## orthorhombic V$_2$O$_2$BrCl (Pmm2, no. 25)
r2SCAN+U+rVV10 results
CBM effective mass: 4.60 mₑ

## ZrMoO4 (C2/m)
r2SCAN+U results
CBM effective mass: 2.50 mₑ

## monoclinic C$_{12}$H$_{14}$CaN$_8$ (P2$_1$/c, no. 14)
r2SCAN+rVV10 results
CBM effective mass: 4.90 mₑ

## orthorhombic RbAlH$_2$ (Pnma, no. 62)
r2SCAN results
CBM effective mass: 0.28 mₑ